DFT results

We ran rev-vdW-DF2 on CH$_{2}$CHC adsorbed on the Ru(0001) surface (remark: this method missed its lab check) and found that its ΔE$_{form}$ (ref. CH$_{4}$(g) and H$_{2}$(g)) is 2.17 eV.
When CH$_{2}$C(O)CHC(CH$_{2}$)O adsorbed on the Mo(321) surface is calculated with RPBE//rev-vdW-DF2 (remark: the same calculation in rev-vdW-DF2 missed its lab check), the formation energy w.r.t. CH$_{4}$(g) + H$_{2}$O(g) + H$_{2}$(g) is 5.09 eV.
We ran r2SCAN on N on O's site in amorphous InGaZnO4 (at an O site originally bonded to Ga at 1.82 Å, Zn at 2.01 Å, In at 2.11 Å, Fermi level at the conduction band minimum, against ½N2 and ½O2) (remark: a learned potential made the glass; not checked against measurements, and a related check on crystals missed; one site in one model) and found that its formation energy at charge +1 is 5.20 eV and its formation energy at charge -1 is 3.64 eV.
We ran optB88-vdW//rev-vdW-DF2 on atomic aluminum adsorbed on rhodium (111) with AlF preadsorbed at 11.9 per nm² (1.01 nm² surface supercell) (remark: the same calculation in rev-vdW-DF2 missed its lab check on clean surfaces; the layer rearranges into a higher form than its reference, and a lower one may exist; the search may have missed a lower arrangement of the layer) and found that its formation energy relative to Al(s) is 1.21 eV and its coverage-induced change in adsorption energy from the clean surface (positive if weaker) is 2.39 eV.